Relaxed structures from a DFT study of interstitial N at the Σ5 (310)[001] symmetric tilt grain boundary in L12 Al3Sc

They can include metastable forms and reference structures, such as a clean host or a free molecule. Learned potentials proposed many of the starting structures, and made any amorphous part.

A slab (Al132NSc44), relaxed in r2SCAN with the first 24 atoms held:
177
Lattice="8.1732 0 0 4.0866 12.923 0 0 0 42.1" pbc="T T F"
Al 3.065 2.261 19.645
Al 7.152 2.261 19.645
Al 3.065 8.894 19.55
Al 7.152 8.894 19.55
Sc 5.108 10.706 20.662
Sc 9.195 10.706 20.662
Al 7.152 12.741 20.888
Al 11.238 12.741 20.888
Sc 5.108 3.992 20.997
Sc 9.195 3.992 20.997
Al 3.065 6.126 21.046
Al 7.152 6.126 21.046
Al 3.065 8.679 22.084
Al 7.152 8.679 22.084
Al 3.065 2.187 22.296
Al 7.152 2.187 22.296
Al 5.108 6.667 22.637
Al 9.195 6.667 22.637
Al 1.022 0.276 22.675
Al 5.108 0.276 22.675
Al 3.065 4.716 23.289
Al 7.152 4.716 23.289
Sc 7.152 11.261 23.374
Sc 11.238 11.261 23.374
N 5.11 10.123 6.107
Al 9.194 6.777 6.45
Al 5.108 6.663 6.558
Sc 3.438 9.134 6.56
Sc 6.783 9.133 6.563
Al 5.112 11.66 7.07
Al 5.105 4.261 7.5
Al 9.193 4.305 7.459
Al 9.197 10.716 7.587
Al 3.044 6.3 8.178
Al 7.174 6.298 8.178
Al 7.255 12.517 8.172
Al 11.14 12.517 8.171
Sc 1.021 1.571 8.552
Sc 5.112 1.683 8.683
Al 9.191 8.231 8.758
Al 5.106 8.198 8.853
Al 3.043 3.639 9.29
Al 7.171 3.64 9.29
Al 7.107 10.043 9.399
Al 11.286 10.041 9.397
Al 5.109 11.949 10.031
Sc 5.109 5.602 10.137
Sc 9.195 5.622 10.134
Al 9.196 11.986 10.076
Al 3.04 1.023 10.621
Al 7.176 1.022 10.623
Al 3.064 7.512 10.762
Al 7.155 7.513 10.76
Al 1.024 2.961 11.277
Al 5.111 2.976 11.306
Sc 9.196 9.422 11.43
Sc 5.109 9.42 11.47
Al 3.063 4.891 12.013
Al 7.156 4.891 12.014
Al 7.145 11.373 11.994
Al 11.246 11.373 11.993
Sc 1.022 0.384 12.62
Sc 5.11 0.39 12.597
Al 5.109 6.835 12.711
Al 9.196 6.841 12.705
Al 3.062 2.326 13.27
Al 7.156 2.326 13.268
Al 3.058 8.788 13.356
Al 7.158 8.788 13.356
Sc 5.11 4.251 13.965
Sc 9.195 4.255 13.97
Al 5.109 10.738 13.979
Al 9.196 10.737 13.965
Al 3.066 6.197 14.624
Al 7.153 6.197 14.624
Al 7.153 12.669 14.572
Al 11.238 12.668 14.573
Al 1.022 1.68 15.214
Al 5.11 1.681 15.215
Sc 5.109 8.147 15.288
Sc 9.196 8.145 15.29
Al 3.067 3.63 15.901
Al 7.152 3.63 15.901
Al 7.154 10.089 15.928
Al 11.238 10.09 15.928
Sc 5.109 12.041 16.533
Sc 9.195 12.04 16.527
Al 5.108 5.565 16.606
Al 9.196 5.566 16.608
Al 3.066 1.032 17.152
Al 7.15 1.031 17.153
Al 3.065 7.461 17.227
Al 7.151 7.461 17.227
Sc 1.022 2.965 17.762
Sc 5.109 2.966 17.767
Al 5.109 9.493 17.877
Al 9.195 9.494 17.876
Al 7.153 11.412 18.507
Al 11.239 11.412 18.507
Al 3.065 4.865 18.621
Al 7.153 4.865 18.621
Al 1.022 0.453 19.178
Al 5.109 0.452 19.177
Sc 5.109 6.908 19.226
Sc 9.195 6.91 19.224
Al 1.021 2.923 23.929
Al 5.107 2.923 23.929
Al 5.109 9.308 23.863
Al 9.196 9.308 23.864
Sc 3.065 7.354 24.644
Sc 7.151 7.354 24.644
Al 3.064 0.916 24.686
Al 7.151 0.916 24.686
Al 5.108 5.429 25.287
Al 9.194 5.43 25.287
Al 5.109 11.904 25.281
Al 9.196 11.904 25.281
Al 7.152 9.945 25.919
Al 11.239 9.945 25.919
Sc 3.063 3.516 25.958
Sc 7.15 3.516 25.958
Al 1.021 1.565 26.587
Al 5.107 1.565 26.587
Al 5.108 8.012 26.576
Al 9.195 8.012 26.576
Al 3.063 6.079 27.248
Al 7.15 6.079 27.248
Sc 7.152 12.541 27.221
Sc 11.238 12.541 27.221
Al 5.107 4.146 27.904
Al 9.194 4.146 27.904
Al 5.108 10.597 27.869
Al 9.194 10.597 27.869
Al 3.064 2.208 28.544
Al 7.151 2.208 28.544
Sc 3.065 8.655 28.533
Sc 7.152 8.655 28.533
Al 1.022 0.277 29.169
Al 5.109 0.277 29.17
Al 5.108 6.727 29.18
Al 9.194 6.727 29.18
Al 7.152 11.25 29.813
Al 11.239 11.25 29.813
Sc 3.064 4.791 29.867
Sc 7.151 4.791 29.867
Al 1.022 2.85 30.499
Al 5.109 2.85 30.499
Al 5.108 9.301 30.47
Al 9.194 9.301 30.47
Sc 3.065 0.907 31.115
Sc 7.152 0.907 31.115
Al 3.065 7.376 31.182
Al 7.151 7.376 31.181
Al 5.109 11.907 31.744
Al 9.195 11.907 31.744
Al 5.108 5.422 31.834
Al 9.195 5.422 31.834
Sc 7.152 9.973 32.37
Sc 11.239 9.973 32.37
Al 3.064 3.471 32.478
Al 7.151 3.471 32.478
Al 1.022 1.52 33.117
Al 5.108 1.52 33.117
Al 5.107 8.034 33.09
Al 9.194 8.034 33.09
Sc 3.064 6.075 33.779
Sc 7.151 6.075 33.779
Al 7.152 12.476 33.857
Al 11.238 12.476 33.857
Al 5.108 4.102 34.297
Al 9.195 4.102 34.297
Al 5.11 10.725 34.255
Al 9.197 10.725 34.255
Sc 3.064 2.188 35.085
Sc 7.151 2.188 35.085
Al 1.02 0.212 35.593
Al 5.106 0.212 35.593
